Computed values

Formula & Space group & Theory & Result \\
\hline
ScAgGa & Imm2 & PET-OMat-S (machine-learned potential) & shear modulus (VRH average) 42.87 GPa; E_VRH 109.6 GPa; Voigt-Reuss-Hill Poisson ratio ν_VRH 0.278; polycrystalline longitudinal sound velocity 4.628 km/s; transverse elastic wave velocity in the polycrystal 2.566 km/s; θ_D from elastic constants 319.4 K \\
RbInC2O6 & R-3 & PBEsol & shear modulus (VRH average) 21.83 GPa; E_VRH 57.28 GPa; elastic constant C11 109.2 GPa; elastic constant C12 36.51 GPa; elastic constant C13 34.90 GPa \\
NaLi3Se2 & P-4m2 & MACE-MPA-0 (machine-learned potential) & shear modulus (VRH average) 18.94 GPa; E_VRH 47.24 GPa; elastic constant C11 59.33 GPa; elastic constant C12 16.43 GPa; elastic constant C13 17.47 GPa; elastic constant C33 58.75 GPa \\
Ba5Se4Te & I4/m & PET-OMat-S+D3(BJ) (machine-learned potential) & shear modulus (VRH average) 20.51 GPa; E_VRH 51.81 GPa; elastic constant C11 78.15 GPa; elastic constant C12 20.26 GPa; elastic constant C13 11.12 GPa; elastic constant C33 86.52 GPa \\
ZnGePAs & Cc & CAM-B3LYP & shear modulus (VRH average) 54.51 GPa; E_VRH 132.8 GPa; Voigt-Reuss-Hill Poisson ratio ν_VRH 0.218; polycrystalline longitudinal sound velocity 5.655 km/s; transverse elastic wave velocity in the polycrystal 3.394 km/s; θ_D from elastic constants 402.6 K \\
CaLaPdCu & Amm2 & SevenNet-0 (machine-learned potential) & shear modulus (VRH average) 11.81 GPa; E_VRH 32.82 GPa; Voigt-Reuss-Hill Poisson ratio ν_VRH 0.390; polycrystalline longitudinal sound velocity 3.329 km/s; transverse elastic wave velocity in the polycrystal 1.415 km/s; θ_D from elastic constants 163.8 K \\
SrMgRh2N2 & P4/mmm & PET-OMAD-S (machine-learned potential) & shear modulus (VRH average) 47.14 GPa; E_VRH 124.0 GPa; elastic constant C11 155.7 GPa; elastic constant C12 28.35 GPa; elastic constant C13 54.59 GPa; elastic constant C33 616.4 GPa \\
CaSn2Se3 & P-3m1 & PET-MAD-S 1.6 (machine-learned potential) & shear modulus (VRH average) 28.47 GPa; E_VRH 72.12 GPa; elastic constant C11 85.33 GPa; elastic constant C12 27.94 GPa; elastic constant C13 39.71 GPa; elastic constant C33 78.64 GPa \\